compound & space group & system & functional & remark & result \\
\hline
α-Al$_{2}$O$_{3}$ & - & nearest-neighbor Ca$_\text{Al}$–V$_\text{O}$ pair, charge +1, atom: Ca with 7 O at 2.10 to 2.87 Å, part of the defect & r2SCAN ΔSCF & such values missed their lab check, which had only other elements & core-level Ca 2p binding-energy shift (relative to Ca on Al's site at charge -1) 2.34 eV; initial-state part of the Ca 2p shift (relative to Ca on Al's site at charge -1) 2.59 eV; final-state (screening) part of the Ca 2p shift (relative to Ca on Al's site at charge -1) -0.25 eV \\
monoclinic HfO2 & P21/c & Al on Hf's site next to Ca on Hf's site, charge -3, atom: Ca with 7 O at 2.21 to 2.48 Å, part of the defect & HSE06 ΔSCF on r2SCAN geometries & such values missed their lab check, which had only other elements & core-level Ca 2p binding-energy shift (relative to Ca on Hf's site at charge -2) 0.13 eV \\